Computed values

DFT (PBEsol) predicts that Fe4Pt3Ni5 (Pm, #6) has an electronic density of states near the Fermi level (within about 0.4 eV) of 1.011 states/eV per atom, a spin polarisation near the Fermi level of -44.68 % and a largest atomic spin magnetic moment of 2.890 μ_B.
DFT (r2SCAN) gives the Ti5MnIr6 (001) surface (P2/m, #10) (6.6 Å slab) (remark: not the ground state) a surface energy per unit area of 2.2 J/m2.
hybrid DFT (HSE06) predicts that the La2Pd2Cu (100) surface (Immm, #71) (4.5 Å slab) has a calculated band gap E_g of 0.0 eV.
DFT (PBEsol) predicts that the Nb2CrRuN2 (110) surface (P4mm, #99) (4.3 Å slab) has a calculated band gap E_g of 0.0 eV.
hybrid DFT (HSE06) gives the Hf3SiC (110) surface (Cmcm, #63) (13.0 Å slab) an electron work function of 3.6 eV.
r2SCAN+D3(BJ)-ATM gives Ge replacing O (Ge_{O}) (site 1 of 4) in Ba2ZnO3 (C2/c, #15) (1 out of 12) a substitution energy E_sub of 6.3 eV.
PET-OMAD-S (machine-learned potential) gives InAlTe3 (P2_1/c, #14) (remark: without LO-TO splitting) a highest optical phonon frequency at Γ of 331 cm-1.
DFT-LDA gives Ta replacing Sn (Ta_{Sn}) (site 4 of 4) in Sn4S6SeTe (P3m1, #156) (1 out of 16) (remark: doubtful: it includes the strain energy of another functional's geometry) a substitution energy E_sub of -1.4 eV.
vdW-DF2 predicts that the RuGeSi (001) surface (P4/nmm, #129) (5.4 Å slab) (remark: doubtful: it includes the strain energy of another functional's geometry) has a surface energy per unit area of 0.5 J/m2.
DFT (r2SCAN) predicts that ordered Ta2Ge0.5Si0.5 (P4/mcc, #124) has an enthalpy of formation of -0.5 eV/atom.
PET-OMat-S+D3(BJ) (machine-learned potential) predicts that a neutral vacancy on the Ga sublattice (V_{Ga}) (site 3 of 6) in Ga6AlSb7 (P1, #1) (28-atom cell, chemical potentials of the pure elements) has an E_form of 1.9 eV.
hybrid DFT (HSE06) predicts that the Ru6Pt (0001) surface (R-3m, #166) (15.4 Å slab) (remark: doubtful: it includes the strain energy of another functional's geometry) has a surface energy per unit area of 2.6 J/m2.